First-principles data

DFT (r2SCAN) gives Hf9W4Co (P63/mmc) an ωp,min over all directions of 1.47 eV, an intraband plasma frequency maximised over crystal directions of 2.42 eV, a plasma frequency along the a axis of 1.47 eV, an ωp (E ∥ b) of 1.47 eV, a plasma frequency along the c axis of 2.42 eV and a square root of the Fermi-surface average of v_F² of 1.72 10⁵ m/s.
r²SCAN+rVV10 predicts that the (01-15) shandite-type Pd3Pb2S2 surface has a γ_surf of 0.80 J/m^2.
Meep, on r²SCAN predicts that Mg2Rh3Al (P-3m1) has an extinction ratio of the wire grid at 193 nm of 14.2 dB and a wire-grid transmittance T at λ = 193 nm of 25 %.
Measurements on La6WO12 (phase not stated) find a formation enthalpy of -6412 kJ/mol. hybrid DFT (HSE06) gives La6WO12 (R-3) a heat of formation of -3.33 eV atom⁻¹.